Simulation summary

gaseous NbI4 by PBE0-D3(BJ) -> dipole moment 0.00 D, HOMO energy -6.05 eV, calculated HOMO-LUMO gap 2.16 eV, zero-point energy 7.1 kJ/mol, standard entropy at 298 K 435 J/(mol K)
amorphous SiO2, reaction Si-O + HCl → Si-Cl + H-O of one molecule with one Si-O bond, at one 1.62 Å bond picked for a low transition state, with the attacked Si bonded to 4 O, and the leaving O to 2 Si at an angle of 128° to the bond by rev-vdW-DF2 on r2SCAN+rVV10 geometries (remark: not checked against measurements; a learned potential made the glass) -> energy of the molecule beside the bond before it reacts (relative to the free gas and the empty glass) -0.27 eV